DFT results

We ran DD-PBE0 on HSE06 geometries on substitutional silver in diamond-cubic germanium (at the measured lattice, charge -2, spin 1/2, about Cs symmetry, nucleus: Ge with 4 Ge at 2.44 to 2.46 Å, 2.44 Å from the atom with the most spin, mean of 2 alike) (remark: probably depends on the cell's size; sensitive to the k-mesh; the isotropic part lacks core polarization) and found that its isotropic ⁷³Ge hyperfine constant is -5.92 MHz and its b(⁷³Ge) (hyperfine tensor with A∥ = a + 2b) is -1.38 MHz.